Simulation summary

HSE06 gives the N_O–Mo_In pair in bixbyite In2O3 (Ia-3, #206) (charge +1, spin 1/2, on the In site with 6 O at a mean 2.19 Å, about C1 symmetry, nucleus: In with 6 O at 2.12 to 2.27 Å, 3.37 Å from the atom with the most spin) (remark: the isotropic part lacks core polarization) a smallest-magnitude principal value of the ¹¹⁵In hyperfine tensor of 179 MHz, a ¹¹⁵In A-tensor principal component (middle in magnitude) of 179 MHz and a largest-magnitude principal value of the ¹¹⁵In hyperfine tensor of 191 MHz.